* (100)-oriented Si0.5Ge0.5 with a 2×1 surface whose dimer atoms each carry one H, etch step (*Ge)2(*SiH)Ge• + IF5(g) → (*Ge)2(*SiH)GeF + IF4(g) (the dangling bond taking F from IF5), computational cell spanning 1.22 nm² in the surface plane: r2SCAN+rVV10 (remark: one random arrangement of the alloy) Ge-F distance at the transition state (a bond that the reaction forms) 2.52 Å, F-I distance at the transition state (a bond that the reaction breaks) 1.92 Å